Calculated properties

DFT-r2SCAN gives the (101) surface plane of Cu2Al3 intermetallic (space group I4/mmm) (5.4 Å thin film) a WF of 4.35 eV.

DFT-PBEsol gives ordered W0.25Mo0.75 (100) (space group C2/m) (13.3 Å thin film) a WF of 4.71 eV.